First-principles data

gaseous InI2⁺, singlet, cation of: indium diiodide by ωB97X-D3(BJ) => In-I distance (center to ligand) 2.504 Å, I-In-I angle 180 degrees
gaseous MoCl3⁺, triplet, cation of: molybdenum trichloride by PBE0-D3(BJ)//ωB97X-D3(BJ) (remark: the singlet is spin-contaminated, so the true gap may differ much) => electronic energy of the singlet relative to the triplet 0.28 eV
bare W(110) surface, reaction MoOF4 → MoF4* + O* at a full inhibitor layer of acetic acid (bound by AcOH → C2H3O2* + ½ H2; 7.4 per nm²), surface cell area 1.48 nm² by optB88-vdW//r2SCAN+rVV10 (remark: not checked against measurements; from a constrained structure, not a true saddle; the adsorbed precursor is ionized, so this holds only at about one per cell; the inhibitors move aside, over an unknown barrier) => activation barrier (from the adsorbed state) 2.79 eV
amorphous InGaZnO4 with a low mass density of 5.24 g cm⁻³, O atom (bonded to 2 Ga and 2 Zn; 3.13 Å from the defect) at an O vacancy (charge 0; the missing O was bonded to 2 Ga and 1 Zn; nearest metals Ga at 1.7 Å, Ga at 1.8 Å, Zn at 1.9 Å, Zn at 2.9 Å and Zn at 3.6 Å) by r2SCAN meta-GGA (remark: not checked against measurements; a learned potential made the glass; with the core hole its sign may differ) => initial-state O 1s binding-energy shift (relative to its element's mean in the defect-free film) 0.29 eV, initial-state O 1s binding-energy shift (relative to the same atom without the defect) -0.45 eV
sphalerite-type AlN with Sr and Sn occupying 4.17% and 4.17% of the cation sublattice, respectively, stress-free, Al44Sr2Sn2N48 SQS supercell, one configuration by GGA-PBEsol (remark: not checked against measurements) => lattice constant a 4.445 Å
NH3 adsorbed on GaN(10-10) with one NH2 on each top Ga and one H on each top N, not dissociated, surface concentration 1.01E14 cm-2 by r2SCAN+rVV10 (remark: not checked against measurements) => adsorption energy (negative if bound) -0.41 eV
H2 adsorbed on a (0001) ruthenium surface already carrying 2.5 ethylcyclopentadienyl ligands per square nanometer, supercell area of 1.59 nm² by rev-vdW-DF2 (remark: an adsorbed state may be short-lived; only a state on top of the layer, and a chemisorbed one may have been missed) => net Bader charge on the adsorbate -0.02 e, work function change on adsorption 0.00 eV, highest harmonic wavenumber of the adsorbate 4192 cm-1
gaseous ethanethiol (EtSH), C atom (bonded to 2 H, C and S), isolated gas-phase molecule by RPBE ΔSCF on r2SCAN+rVV10 geometries => core-level C 1s binding energy (from the vacuum level, calibrated to one measured line) 291.47 eV, core-level C 1s binding-energy shift (relative to C bonded to 4 H in gaseous CH4) 0.63 eV